| Formula | Symmetry | Case | Theory | Remark | Result |
|---|---|---|---|---|---|
| NO₆Ta₃ | Cm, monoclinic | (110) surface plane | r²SCAN | - | adsorption energy of H2O on a metal or metalloid ion -1.54 eV |
| orthorhombic perovskite strontium hafnate | Pnma, orthorhombic | (010) surface plane | r²SCAN | with the H2O split | adsorption energy of H2O on a metal or metalloid ion -1.60 eV; adsorption energy of CO on a metal or metalloid ion less that of H2O 1.15 eV |
| FeNaNdO₆W | P2₁, monoclinic | (001) surface plane | r2SCAN+U | - | adsorption energy of H2O on a metal or metalloid ion -1.09 eV; adsorption energy of CO on a metal or metalloid ion -0.44 eV; adsorption energy of CO on a metal or metalloid ion less that of H2O 0.65 eV |
| La₂O₅Sr₂ | Cmce, orthorhombic | (010) surface plane, on: cation | r²SCAN | with the H2O split | adsorption energy of H2O on a metal or metalloid ion -1.91 eV |
| O₇WY₃ | Cmcm, orthorhombic | (011) surface plane | r2SCAN+U | - | adsorption energy of H2O on a metal or metalloid ion -1.03 eV; adsorption energy of CO on a metal or metalloid ion -0.41 eV; adsorption energy of CO on a metal or metalloid ion less that of H2O 0.62 eV |
| neodymium ferroborate | R32, rhombohedral | (10-11) surface plane | r2SCAN+U | - | adsorption energy of H2O on a metal or metalloid ion -1.23 eV; adsorption energy of CO on a metal or metalloid ion -0.54 eV; adsorption energy of CO on a metal or metalloid ion less that of H2O 0.68 eV |
| MnWO4 | P2/c | (010) surface, on: cation | r²SCAN | - | adsorption energy of H2O on a metal or metalloid ion -0.80 eV; adsorption energy of NH3 on a metal or metalloid ion -0.98 eV; adsorption energy of H2O on a metal or metalloid ion less that of NH3 0.17 eV |
| FeLi₂MgO₁₃Si₅ | P-1, triclinic | (010) surface plane, on: cation | r²SCAN | - | adsorption energy of H2O on a metal or metalloid ion -1.14 eV; adsorption energy of NH3 on a metal or metalloid ion -0.99 eV; adsorption energy of H2O on a metal or metalloid ion less that of NH3 -0.14 eV |